First-principles data

r2SCAN run on antipolar orthorhombic zirconia finished: mass density = 5.77 g/cm^3, E_hull (compound itself excluded from the hull) = 9 meV atom⁻¹, cohesive energy (E_coh) = 7.52 eV per atom; vs experimental value: ZrO2 (monoclinic, P21/c): density = 5.83 g/cm³ (theoretical (fully dense)); ZrO2 (phase not stated): cohesive energy = 7.573 eV per atom (heats of formation)
r2SCAN run on triclinic Na14Cd3Sb4O20 (space group P-1, No. 2) finished: mass density = 4.83 g/cm^3, E_hull (compound itself excluded from the hull) = 33 meV atom⁻¹, cohesive energy (E_coh) = 3.78 eV per atom